{"compound": "SrHfO3", "space_group": "R3m", "method": "DFT (PBEsol)", "remark": "doubtful", "minimum distance from Sr to its nearest neighbors [angstrom]": 2.723, "longest Sr bond length in the first coordination shell [angstrom]": 3.100}
{"compound": "monoclinic BST50", "space_group": "No. 8", "method": "DFT (PBEsol)", "minimum distance from Sr to its nearest neighbors [angstrom]": 2.672, "longest Sr bond length in the first coordination shell [angstrom]": 2.902}